Simulation summary

Formula & Space group & Method & Result \\
\hline
Mg$_{2}$BaRb$_{3}$Cl$_{9}$ & P$\bar{3}$m1 & r2SCAN+rVV10 & energy above the ground-state hull 67 meV per atom; energy of cohesion 3.73 eV atom⁻¹; calculated density 2.85 g/cc \\
AlBa$_{2}$LiO$_{4}$ & P2$_{1}$/m & DFT-r2SCAN & ΔH$_{f}$ -2.91 eV atom⁻¹ \\
AlIn$_{2}$BiS$_{6}$ & C2/c & r2SCAN+rVV10 & Al 3p orbital occupancy per atom 1.6; S 3p orbital occupancy per atom 4.7; barycentre of the filled part of the S 3p band referenced to the valence band edge E$_{v}$ -2.30 eV \\
Ti$_{3}$Co$_{2}$P$_{6}$TeO$_{24}$ & R3 & r2SCAN+U & Te 5s orbital occupancy per atom 1.7; barycentre of the filled part of the Te 5s band referenced to the valence band edge E$_{v}$ -10.46 eV; Te 5p orbital occupancy per atom 1.7; barycentre of the filled part of the Te 5p band referenced to the valence band edge E$_{v}$ -8.03 eV; O 2p orbital occupancy per atom 5.0; barycentre of the filled part of the O 2p band referenced to the valence band edge E$_{v}$ -5.34 eV \\
SrLaB$_{2}$O$_{6}$ & C2/c & DFT-r2SCAN & minimum boron–oxygen bond distance d$_{min}$ 1.36 angstrom; minimum lanthanum–oxygen bond distance d$_{min}$ 2.42 angstrom; minimum strontium–oxygen bond distance d$_{min}$ 2.52 angstrom \\
Cu$_{8}$Se$_{3}$S$_{3}$ & R$\bar{3}$m & DFT-r2SCAN & density of electronic states at ε$_{F}$ 0.25 per eV per atom \\
Pt$_{2}$Pd$_{3}$Ni$_{2}$ & C2/m & DFT-r2SCAN & Ni 3d orbital occupancy per atom 8.6; DOS-weighted average of E − E$_{F}$ over occupied Ni 3d states -2.26 eV; Pd 4d orbital occupancy per atom 9.3; DOS-weighted average of E − E$_{F}$ over occupied Pd 4d states -2.95 eV; Pt 5d orbital occupancy per atom 9.0; DOS-weighted average of E − E$_{F}$ over occupied Pt 5d states -3.17 eV \\
Nb$_{2}$TaTi$_{4}$Hf$_{2}$ & P$\bar{1}$ & DFT-r2SCAN & Nb 4d orbital occupancy per atom 4.5; DOS-weighted average of E − E$_{F}$ over occupied Nb 4d states -1.77 eV \\